crystal & symmetry & method & electron occupation of the 4s subshell per gallium atom & mean energy of the filled gallium 4s states measured from the Fermi level [eV] & electron occupation of the 4p subshell per gallium atom & mean energy of the filled gallium 4p states measured from the Fermi level [eV] \\
\hline
Ca2Pd3InGa4 & No. 115 & r2SCAN & 1.2 & -6.46 & 2.3 & -2.81 \\